Simulation summary

Calculations on Pt$_{2}$AuAl$_{2}$ in P4/mbm, #127 with r²SCAN yield an Im ε$_{inter}$ at ħω = 0.5 eV of 48, an Im ε$_{inter}$ at ħω = 0.75 eV of 29, an Im ε$_{inter}$ at ħω = 1 eV of 27, an Im ε$_{inter}$ at ħω = 1.25 eV of 23, an Im ε$_{inter}$ at ħω = 1.5 eV of 18 and an Im ε$_{inter}$ at ħω = 2 eV of 18.
With r2SCAN+U, we obtain for MnFeCrO$_{4}$ in P4$_{1}$22, #91 an average volume of manganese atoms by Bader partitioning of 11.7 Å3, an average volume of iron atoms by Bader partitioning of 7.7 Å3, an average volume of chromium atoms by Bader partitioning of 7.7 Å3 and an average volume of oxygen atoms by Bader partitioning of 12.4 Å3.
Calculations on Hf$_{2}$Ni$_{2}$Ga in P4/mbm, #127 with r²SCAN yield an unscreened intraband plasma energy of 3.94 eV, an unscreened plasma energy (minimum over polarisation directions) of 2.57 eV, an energy of the lowest plasmon mode of 16.81 eV, a solar-weighted absorptance of an optically thick sample of 42 %, a luminous transmittance of a 10 nm thick film of 23 % and a width of the hyperbolic frequency range of 0.00 eV.
With r2SCAN+rVV10, we obtain for C12H12Cu2N8 in P21/c an electron effective mass m$_{e}$* at 6° from a of 19 m0 and a m$_{e}$* along b of 36 m0.